Calculated properties

| crystal | symmetry | case | method | result |
|---|---|---|---|---|
| SrLa3InAl7 | R3m, #160 | - | r²SCAN | theoretical density 4.82 g/cm³; energy above the lowest-energy combination of other phases 40 meV per atom; cohesive energy 3.91 eV/atom; total DOS at the Fermi energy 0.66 per eV per atom |
| WPO4 | Amm2 | - | r²SCAN | volume per atom 11 Å^3/atom |
| schiavinatoite (NbBO4) | - | - | r2SCAN+rVV10 | total magnetic moment per atom 0.0 μB per atom |
| NbPt3 | P6_3/mmc, #194 | - | PBE | formation energy from the elements -0.7 eV/atom |
| LiYS2 | Pnma, #62 | - | r²SCAN | formation energy from the elements -2.1 eV/atom |
| Na3MgH5 | P4/mbm, #127 | - | r²SCAN | computed band gap 3.9 eV |
| Ba6Cr5Ge5O24 | I4_1/a, #88 | - | r2SCAN+U | formation energy from the elements -2.4 eV/atom |
| bismuthyl fluoride | Pnma, #62 | - | HSE06 | formation energy from the elements -1.7 eV/atom |
| gadolinium titanate | Fd-3m, #227 | - | r²SCAN | energy released on reacting with solid Si 0.47 eV per Si atom; relative mass increase Δm/m0 for the first Si uptake step 3.0 % |
| lithium manganese dioxide | P1, #1 | - | r²SCAN | energy gain of the most stable spin configuration, collinear or otherwise, over ferromagnetic alignment 22 meV per magnetic atom |
| PbCdIn2Te4 | I222 | - | HSE06 | computed band gap 0.0 eV |
| Mn7SiO12 | P42/nmc | transition: Curie | r2SCAN+U fit to orders | mean-field Curie temperature from energy mapping 368 K; θCW (fit to energies of magnetic configurations) 355 K; spin-wave bandwidth (total-energy mapping method) 81 meV; spin wave stiffness coefficient from exchange constants fitted to spin configurations 79 meV Å² |